DFT results

Crystal; Space group; Theory; Remark; LaP–YP mixing energy (Fm-3m endmembers as reference) [meV/atom]
cubic La3YP4; Pm-3m; HSE06; doubtful: it includes the strain energy of another functional's geometry; 37.27